Simulation summary

LiVSe$_{2}$(11$\bar{2}$0) surface (space group R3m), film 13.4 angstroms in thickness / LDA / ionization potential (IP) 4.78 eV
CeOsSi$_{3}$(100) surface (space group I4mm), film 10.4 angstroms in thickness / r2SCAN+rVV10 / electron work function 4.29 eV
LaY$_{2}$ScO$_{6}$ (space group Cm) / SevenNet-0 (machine-learned potential) / cell volume per atom 14.4 Å3/atom
Pt2Pd3 (space group I4/mmm) / OFR2 / density of states N(E) averaged over approximately E$_{F}$ ± 0.4 eV 1.657 states/eV per atom
PdAu$_{3}$In$_{2}$(001) surface (space group C2/m), film 8.9 angstroms in thickness / HSE06 / electron work function 4.27 eV
BaSrIn (space group F-43m) / MACE-MPA-0 (machine-learned potential) / cell volume per atom 47.5 Å3/atom
CaCO$_{3}$ (space group P$\bar{1}$), neutral C self-interstitial (C$_{i}$), relative to the pure elements, supercell of 30 atoms / LDA (remark: doubtful: it includes the strain energy of another functional's geometry) / formation enthalpy 4.14 eV
Ge3Si (space group P21/m), (010) surface, 11.8 Å film, hydrogen-capped / LAK / ionization potential (IP) 4.57 eV
Ni$_{6}$Zn$_{2}$N(111) surface (space group Fm$\bar{3}$m), film 16.6 angstroms in thickness / HSE06 / electron work function 5.23 eV
L12 PtCu$_{3}$, Zr at the Cu position (Zr$_{Cu}$), 1 in every 24 substituted / HSE06 / substitution energy -1.81 eV
ordered TlBr$_{0.8}$I$_{0.2}$ (space group C2/m) / HSE06 / calculated E$_{g}$^dir 2.962 eV
HgZnSe2 (space group P-4m2), Cl substituting for Se, 1 in 16 / HSE06 / calculated widest band gap in the vicinity of the Fermi level 0.811 eV / calculated E$_{gap}$ (HOMO-LUMO) 0.000 eV
LaCoSb$_{2}$ (space group P4/nmm), neutral La vacancy (V$_{La}$), 32-atom supercell / PBEsol / density of states N(E) averaged over approximately E$_{F}$ ± 0.4 eV 0.692 states/eV per atom / spin polarization near the Fermi level -5.22 % / largest single-site spin moment (m$_{max}$) 0.784 μB
ZnGa$_{2}$PoTe$_{3}$ (space group Cm) / v2-sregTM / conduction-band effective mass 0.30 m₀
CaLaIrZn (space group C2) / r²SCAN / cell volume per atom 24.6 Å3/atom
Rb$_{4}$IrO$_{4}$(100) surface (space group I4/m), film 12.2 angstroms in thickness / HLE16 (remark: not the ground state) / magnetic moment per atom 0.33 Bohr magnetons per atom
CaScPt2Ga2 (space group P-3m1), Hf substituting for Sc, 1 in 6 / LDA (remark: doubtful: it includes the strain energy of another functional's geometry) / substitution energy 0.37 eV
MgHgZnS3 (space group Imm2) / r²SCAN / cell volume per atom 22.6 Å3/atom
wurtzite GaP, Co at the Ga position (Co$_{Ga}$), 1 in every 18 substituted / LDA / total spin magnetic moment of the cell 1.985 μB / largest single-site spin moment (m$_{max}$) 1.295 μB
La$_{2}$Pd$_{5}$PtSi (space group Cm) / N12 (remark: doubtful: it includes the strain energy of another functional's geometry) / formation enthalpy -0.93 eV/atom
Al2Se5 (space group C2/m), neutral Al vacancy, 42-atom cell / SCAN+rVV10 (remark: doubtful: the moment doesn't fit the electron count, so bands are partly filled on this k-mesh) / total spin magnetic moment of the cell 0.743 μB / largest single-site spin moment (m$_{max}$) 0.081 μB
ScNb2B6 (space group P-31m), neutral B vacancy, 54-atom cell / r2SCAN+SOC / density of states N(E) averaged over approximately E$_{F}$ ± 0.4 eV 0.185 states/eV per atom
PtSbAs (space group P21/c), (001) surface, 6.3 Å film / PBEsol / density of states N(E) averaged over approximately E$_{F}$ ± 0.2 eV 0.442 states/eV per atom
BeCd$_{2}$Zn$_{5}$Te$_{8}$ (space group R3m), neutral Zn vacancy (V$_{Zn}$) (site 3 of 5), relative to the pure elements, supercell of 48 atoms / PBEsol / formation enthalpy 2.09 eV